compound & symmetry & case & method & remark & formation energy relative to the most stable C site in the extreme Zr-rich limit, where a native defect has zero formation energy [eV] & formation energy relative to the most stable C site in the extreme Al-rich limit, where a native defect has zero formation energy [eV] & formation energy above that of the most favorable C site, for chemical potentials at the middle of their allowed range [eV] \\
\hline
Zr3Al & No. 221 & C_{i}–V_{Al} complex & GGA-PBEsol & not checked against measurements; probably only metastable against splitting into two defects & 2.22 & 3.52 & 2.87 \\